DFT results

crystal	symmetry	method	electron band mass [m_0]
C21H12OS2	P2/c	r2SCAN+rVV10	1.80
Cr2S4Y	Imma	DFT-r2SCAN	0.91
Ag2CrO4	Fd-3m	DFT-r2SCAN	2.20
As2HgK4	R-3m	r2SCAN+rVV10	0.28
RbCr(C2O4)2·2H2O	C2/m	r2SCAN+U	11.00
KCu2NbS4	Ama2	DFT-r2SCAN	2.40
AsCaMgSbSr	Cmc2_1	r2SCAN+rVV10	0.35
AgInO8Se2	C2/m	DFT-r2SCAN	0.42
Br6CdInRb	P312	r2SCAN+rVV10	0.62
CaAlNbO5	C2/c	DFT-r2SCAN	1.40
ClMoNa3O4	P4/nmm	DFT-r2SCAN	3.00
Ca4S5Sn	I4/mmm	DFT-r2SCAN	0.16
AsMnNdO	P4/nmm	DFT-r2SCAN	3.50
BaF4O2W	P2/c	DFT-r2SCAN	28.00
CaO8P2Sr2	R-3m	DFT-r2SCAN	0.55
As6Ca3Ce2Ti	C2/m	DFT-r2SCAN	1.80
VSbO4	P21/c	DFT-r2SCAN	6.30
AlKSb4	Pnma	r2SCAN+rVV10	0.15
EuFrO2	P6_3/mmc	DFT-r2SCAN	4.20
CoF6Na2Tl2	C2/m	r2SCAN+U	0.83
Ca2P2O7·2H2O	P-1	DFT-r2SCAN	0.55
monoclinic MnSO3·3H2O	-	r2SCAN+U+rVV10	7.00
Cs4S7V2	C2/m	r2SCAN+rVV10	2.30
CaTaAsO6	P-31c	DFT-r2SCAN	0.90